Computed values

We ran DD-RSH-CAM on substitutional vanadium on the Li site in ferroelectric LiNbO₃ in R3c, rhombohedral and found that its V–O nearest-neighbour bond length for charge +4 is 1.73 angstrom, its off-center displacement of V (charge state +4) is 0.09 angstrom, its V–O nearest-neighbour bond length for charge +3 is 1.76 angstrom, its off-center displacement of V (charge state +3) is 0.18 angstrom, its V–O nearest-neighbour bond length for charge +2 is 2.01 angstrom and its off-center displacement of V (charge state +2) is 0.14 angstrom.

When vanadium (V, which isn't a vacancy) on Sr's site in cubic SrTiO3 in Pm-3m is calculated with r²SCAN, the V–O nearest-neighbour bond length for charge +3 is 1.75 angstrom, the off-center displacement of V (charge state +3) is 0.98 angstrom, the V–O nearest-neighbour bond length for charge +2 is 1.78 angstrom, the off-center displacement of V (charge state +2) is 1.07 angstrom, the V–O nearest-neighbour bond length for charge +1 is 1.98 angstrom and the off-center displacement of V (charge state +1) is 0.92 angstrom.